1. cubic yttrium sesquioxide, Al substituting for Y next to Ca substituting for Y, charge 0, spin 1/2, on the Y site with 6 O at a mean 2.28 Å and the Y site with 6 O at a mean 2.28 Å, about C1 symmetry, nucleus: Y with 6 O at 2.24 to 2.35 Å, 5.0 Å from the atom with the most spin: PBEsol on HSE06 geometries (remark: a lower, rearranged state exists) net spin on the atom (in its Voronoi cell) 0.002 electrons
2. Mo(110) surface with a 1/2 ML (2×1) oxygen overlayer in threefold sites, C atom (in C6H6, which has no bond to the surface; bonded to H and 2 C; one of 6 alike) of reacted (benzene)(1,3-cyclohexadiene)ruthenium (split into C6H8Ru (on Mo and O) and C6H6 (with no bond to the surface)), at a coverage of 0.89/nm²: r2SCAN ΔSCF on r2SCAN+rVV10 geometries (remark: not checked against measurements; other products may be lower) initial-state part of the C 1s shift (relative to C bonded to H, 2 C and Ru in gaseous Ru(C6H6)(chd), a mean over 6 such atoms, after adding the adsorbate-free surface's work function) 0.58 eV
3. a-In-Zn-O (cation ratio In:Zn = 5:1), O atom (bonded to 4 In; 3.78 Å from the defect) at interstitial H (charge -1; as a hydroxyl; nearest metals Zn at 2.5 Å, In at 2.7 Å, In at 2.9 Å, In at 2.9 Å and In at 3.1 Å): LAK on r2SCAN geometries (remark: such values missed their lab check; a learned potential made the glass; it may ionize in a larger cell; metals trap two of the electrons, and in HSE06 such forms are almost never as stable as charge +1; includes a lasting rearrangement of the glass) quadrupole coupling C_Q of ¹⁷O -2.71 MHz
4. amorphous As2Se3, reaction Se-Se + HCl → Se-Cl + H-Se of one molecule with one Se-Se bond, at one 2.33 Å bond picked as typical, with the attacked Se bonded to 1 Se and 1 As, and the leaving Se to 1 Se and 1 As at an angle of 108° to the bond: PBE0-D3(BJ) on r2SCAN+rVV10 geometries (remark: a learned potential made the glass; the highest of 2 saddles; a higher saddle may lie on the way) calculated gap of the cell at Γ (at the transition state) 2.37 eV
5. MeOH adsorbed on GaN(10-10), with one NH2 on each top Ga and one H on each top N, coverage 1.01 × 10¹⁴ cm⁻², molecular state: r2SCAN+rVV10 net Bader charge on the adsorbate -0.07 e, vacuum level shift on adsorption -0.08 eV
6. a single Zn adatom at a close-packed step of Ag(100): GGA-PBEsol (remark: the same calculation in r2SCAN+rVV10 missed its lab check on barriers) hopping barrier on the upper terrace 0.433 eV, hopping barrier along the step's foot 0.354 eV, barrier for descending the step by a hop, from its upper edge 0.487 eV, Ehrlich-Schwoebel barrier by a hop (descent saddle less terrace saddle) 0.134 eV, barrier for descending the step by exchange, from its upper edge 0.439 eV, Ehrlich-Schwoebel barrier by exchange (descent saddle less terrace saddle) 0.087 eV
7. bare wurtzite ZnO(10-10), ordered monolayer of the alcohol C18H38O (R-OH → RO* + H*, R = octadecyl, H* on a surface anion), 3.98 molecules per nm², 2 per cell: r2SCAN+rVV10 on rev-vdW-DF2 geometries (remark: not checked against measurements; protons moved, so the layer isn't quite the equation's product) reaction energy per molecule (from the uncoated surface and the gas, negative if favourable) -2.95 eV
8. polar o-phase (Pca21) Hf0.5Zr0.5O2 (001) film with 6 layers of metal ions and vacuum on both sides, polarization parallel to c, Hf and Zr on alternate planes, 1×2 cell, 2 × (OH⁻ added at the polarization's positive face, H⁺ added at its negative face), 1 Mg substituting Hf and 1 O vacancy per 53 Å² cell, dopants in the outermost cation layer at the polarization's negative face: r2SCAN+rVV10 (remark: not checked against measurements; includes a lasting rearrangement of the host; sensitive to the arrangement of H) change on doping in the vacuum-level step (polarization's positive face minus polarization's negative face) 0.04 eV
9. transition state for the gas-phase protolysis reaction Nb(CH3)3Cl2 + N2H4 → Nb(NH2NH)(CH3)3Cl + HCl, singlet-state reaction: ωB97X-D3(BJ) magnitude of the imaginary frequency 591 cm-1, total Hirshfeld charge on the first reactant's atoms -0.26 e
10. aqueous cleavage of the Si-Si bond of SiHF-Si on an edge of a ten-atom silicon cage capped with H, as on a (100) face (a cluster model of silicon), by water (helped by H3PO4), 3 additional explicit water molecules, 1 M etchant, associative mechanism: ωB97M-V/SMD//B3LYP-D4 (remark: this method missed its lab check) Gibbs energy of the product complex relative to the separated reactants (25 °C) -53.1 kJ/mol
11. the gas-phase oxidative addition RhCl(CO) + HF → RhHClF(CO): ωB97M-V//ωB97X-D3(BJ) (remark: this method missed its lab check on activation energies) activation enthalpy at 298 K (from separated reactants, triplet path) 153.2 kJ/mol
12. sphalerite zinc monoselenide, N substituting for Se next to a Zn vacancy, trigonal C_3v center, charge q = -2: HSE06 at r2SCAN's lattice mean distance from N to 3 Zn neighbours (for the defect's N, 64-site cell, one k-point) 1.965 Å
13. m-HfO2(001) on a-SiO2, Hf atom (bonded to 7 O at 2.06 to 2.25 Å; 2.7 Å from the defect's centre; 4.1 Å into the monoclinic HfO2 from the interface) at interstitial H (charge +1; 5.6 Å into the monoclinic HfO2 from the interface) in a stack: HSE06 ΔSCF (remark: atoms' shifts narrowly missed their lab check; one small model of the interface; the frozen core made Hf's shifts 21% too large in test molecules) core-level Hf 4f binding-energy shift (relative to the mean line inside the monoclinic HfO2 without the defect) 0.46 eV
14. the gas-phase protolysis IrCl(CO)3 + HN(CH3)2 → Ir(N(CH3)2)(CO)3 + HCl: ωB97X-D3(BJ) Ir-N distance (new bond in the first product) 1.98 Å, Ir-N Mayer bond order (new bond in the first product) 0.78, Hirshfeld charge on the Ir in the first product 0.05 e, H-Cl distance (new bond in the second product) 1.28 Å, H-Cl Mayer bond order (new bond in the second product) 0.99
15. sublimation 1/2 In2(dmae)2(Me)4(s) → InC6H16NO(g), molecular crystal, space group Pna21: PBE0-D4//rev-vdW-DF2 (remark: the same calculation in rev-vdW-DF2 missed its lab check on differences between like compounds) static sublimation energy (no vibrations) 128.2 kJ/mol, sublimation enthalpy at 298 K 122.9 kJ/mol
16. gas-phase reaction Al(CH3CH(CH3)O)(CH3)2 + Si(NH2)(OSiH3)3 → Al(CH3CH(CH3)O)(CH3)(NH2) + Si(CH3)(OSiH3)3, second reactant: a molecular model of an amino group on oxide; surface modeled: silicon oxynitride: transition-state theory with Eckart tunneling on ωB97M-V//ωB97X-D3(BJ) (remark: not checked against measurements) log10 of the reaction probability per collision (100 °C, high-pressure limit) -13.9, log10 of the reaction probability per collision (200 °C, high-pressure limit) -13.1, log10 of the reaction probability per collision (300 °C, high-pressure limit) -12.5, log10 of the reaction probability per collision (400 °C, high-pressure limit) -12.0
17. a-Al2O3, one triplet O2 molecule, bottleneck geometry for a single cell: centre to nearest atom of the empty glass 1.63 Å, shortest guest–glass separation O···Al 1.92 Å: r2SCAN+rVV10 (remark: not checked against measurements; a learned potential made the glass; bonds of the glass change; the search can miss sites where the gas takes an electron or reacts; for the intact gas, which may also react with the glass; the gas reacts beyond the saddle; the gas is partly an ion, which semilocal DFT favours; some of the gas's spin passes to the glass; a lower path may be missing) barrier to permeation (highest point of the easiest path through the glass, relative to the free gas) 4.72 eV, barrier to diffusion (highest point of the easiest path through the glass, relative to the lowest site) 4.21 eV, zero-point correction to the barrier to permeation 0.05 eV
18. cubic scandium sesquioxide, interstitial Pd atom: DD-RSH-CAM (remark: a lower state may be missing; less sure for a partly filled d or f shell; a charge may not be stable; the host's gap may be too wide; this method missed its lab check) transition level above valence band (+4/+3) 1.73 eV, transition level below conduction band (+4/+3) 5.55 eV, transition level above valence band (+3/+2) 1.81 eV, transition level below conduction band (+3/+2) 5.47 eV
19. hydroxylated α-cristobalite SiO2(101) (single silanols, 4.9 OH/nm²), band of the bend of OH bonded to Si (mixed with the rock of CH3 bonded to N; the higher in wavenumber of 2 such; one mode per cell) at the reacting site after the step O-HfCl3* + MeNH2 → O-HfCl2(NHMe)* + HCl (earlier: HfCl4 binds at O-H and loses Cl as HCl), in-plane cell area of 1.6 nm²: r2SCAN+rVV10 (remark: such values missed their lab check in r2SCAN+rVV10; the product may have lower forms) harmonic wavenumber 1145 cm-1
20. m-hafnium(IV) oxide, Ir substituting for Hf, charge +2, spin 3/2, about C1 symmetry, nucleus: O with 1 Ir at 1.99 Å and 3 Hf at 2.21 to 2.40 Å, 1.99 Å from the atom with the most spin: HSE (remark: the ground state is unsure) isotropic ¹⁷O hyperfine coupling a -4.56 MHz, axial ¹⁷O hyperfine coupling b (A∥ = a + 2b) 4.31 MHz, quadrupole coupling eQVzz/h of ¹⁷O -5.05 MHz, field-gradient asymmetry η 0.08, net spin on the atom (in its Voronoi cell) 0.132 electrons, net s spin on the atom (in its PAW sphere) 0.002 electrons
21. AlN(10-10) surface with each top-layer Al capped by one OH and each top-layer N by one H, band of the O-H stretch of weakly hydrogen-bonded OH bonded to Al (one mode per cell) at the reacting site after the step O-H* + HfCl4 → O-HfCl3* + HCl, in-plane cell area of 0.9 nm²: r2SCAN+rVV10 (remark: the product may have lower forms) harmonic wavenumber 3827 cm-1, harmonic wavenumber with D in place of H 2787 cm-1
22. an N vacancy near the interface of Si3N4 on GaN(1-100), 3.5 Å into the amorphous Si3N4 from interface 2, at a site bonded to 3 Si: r²SCAN (remark: one site in one model; the defect moves or rebonds away from this site; the same calculation in HSE06 missed its lab check) effective correlation energy U (charge 0) -0.59 eV
23. gaseous ZnC7H16O in the saturated vapor over solid Zn4(OCH2tBu)4(Et)4, molecular crystal, space group P42/n, 2 formula units per primitive cell: r2SCAN-D4//rev-vdW-DF2 (remark: the same calculation in rev-vdW-DF2 missed its lab check on differences between like compounds; melting and decomposition are ignored; this method overstates metal-organics' vapor pressures, on average over tenfold; a very soft mode may overstate the entropy and pressure) mole fraction (at the temperature where the vapor pressure is 1 Torr) 0.013
24. Sb on Zr's site in amorphous Zr41Si11N48, mean over sites: PBEsol on r2SCAN geometries (remark: not checked against measurements; a learned potential made the glass; some hops differ from the host atom's; only 2 sites gave a value; sites were chosen for an easy hop of the host's atom) binding energy to a neighbouring Zr vacancy (positive if they attract) -0.33 eV, activation energy of the vacancy hop relative to Zr's own (barrier difference less binding) -1.62 eV
25. a single Ta adatom at a B step (with a triangular microfacet) of Hf(0001): transition-state theory on r2SCAN+rVV10 with PBEsol's prefactor (remark: this method missed its lab check on barriers; the adatom is metastable, as it's lower once it enters or rearranges the surface; the slab's magnetism may be an artefact) rate per path of hopping on the terrace (25 °C) 4.1e+10 s⁻¹
26. a-Ga-Zn-O (cation ratio Ga:Zn = 1:2), Ga atom (bonded to 5 O; 3.07 Å from the defect) at an O vacancy holding two H (charge +2; as one H on metal and a hydroxyl; the missing O was bonded to 4 Zn; nearest metals Zn at 1.8 Å, Zn at 1.9 Å, Zn at 2.1 Å, Zn at 2.4 Å and Zn at 3.4 Å): HSE06 on r2SCAN geometries (remark: such values missed their lab check; a learned potential made the glass; the sign means little, as η is near 1) quadrupole coupling C_Q of ⁷¹Ga 21.6 MHz
27. amorphous 1:2:1 indium-gallium-zinc oxide, O atom (bonded to 1 In, 1 Ga and 1 Zn; 3.07 Å from the defect) at an O vacancy (charge 0; the missing O was bonded to 2 Ga and 1 Zn; nearest metals Zn at 1.6 Å, Ga at 1.7 Å, Ga at 2.3 Å, Ga at 2.8 Å and Zn at 3.7 Å): HSE06 on r2SCAN geometries (remark: such values missed their lab check; a learned potential made the glass) quadrupole coupling C_Q of ¹⁷O 4.10 MHz
28. interstitial H in amorphous In-Ga-Sn oxide (In:Ga:Sn = 4:1:1), 155-atom sample no. 1, Fermi level at the conduction band minimum, against ½H2: HSE06 (relaxed in HSE06) (remark: a learned potential made the glass; the activation energy is too high, to judge by measurements on In-Ga-Zn oxides) lowest formation energy plus long-range migration barrier (charge +1) -0.08 eV
29. Ir(acac)3 adsorbed on Ir(211) precovered with 5.5 CH3 per nm², 1.82 nm² cell, acac: acetylacetonate: RPBE//rev-vdW-DF2 (remark: the same calculation in rev-vdW-DF2 missed its lab check on clean surfaces) adsorption energy (negative if bound) 3.09 eV, change in adsorption energy from the clean surface (positive if weaker) 3.43 eV
30. amorphous Ga-Zn oxide (Ga:Zn = 1:5), O atom (bonded to 1 Ga and 3 Zn; to 1 Ga and 2 Zn without the defect; 2.89 Å from the defect) at an O vacancy holding one H (charge +1; as H on metal; the missing O was bonded to 4 Zn; nearest metals Zn at 1.6 Å, Zn at 2.0 Å, Zn at 2.1 Å, Zn at 2.9 Å and Zn at 3.5 Å): r²SCAN (remark: such values missed their lab check; a learned potential made the glass) quadrupole coupling C_Q of ¹⁷O 3.71 MHz, field-gradient asymmetry η 0.60
31. aqueous reaction of HF with Si(NH2)2(OH)–NHSiH3 (a molecular model of silicon nitride) to cleave the Si–N linkage, 4 additional explicit water molecules, 1 M etchant, associative mechanism: PBE0-D3(BJ)/SMD//B3LYP-D4 (remark: this method missed its lab check; probably overstates the barrier, as another protonated group would leave first; ωB97M-V's Si-N barriers are far below those from measured etch rates) Gibbs energy barrier at 25 °C (largest rise from the reactants or any minimum reached first) 51.0 kJ/mol, log10 of the Eyring rate per bond in s⁻¹ (25 °C, 1 mol/L of etchant) 3.9
32. 2H-tungsten(IV) selenide, Cl substituting for Se next to a Se vacancy, 2H, expt. lattice constants, q = -1, Cs defect symmetry: GGA-PBEsol mean distance from Cl to 3 W neighbours (for the defect's Cl) 2.412 Å